{"compound": "shorted capacitor of polar (Pca21) Hf0.5Zr0.5O2 (001) on Ti-ended TiN(111) and under Al(111)", "system": "8 cation planes thick, ordered alloy, rock-salt TiN and fcc Al strained to fit the film, abrupt single-domain model, polarization counted from cubic fluorite, polarized toward the top interface, at the interface that the polarization points away from", "method": "r²SCAN+rVV10", "remark": "not checked against measurements; the top electrode is strained by up to 6.9%; an electrode reconstructed", "surface density of contacts between the film's O and the electrode's Ti [per nm²]": 22.7, "shortest contact distance between film O and electrode Ti atoms [Å]": 2.07, "average O–Ti contact length (O in the film, Ti in the electrode) [Å]": 2.15, "surface density of contacts between the film's Zr and the electrode's Ti [per nm²]": 12.6, "shortest contact distance between film Zr and electrode Ti atoms [Å]": 2.94, "average Zr–Ti contact length (Zr in the film, Ti in the electrode) [Å]": 3.43}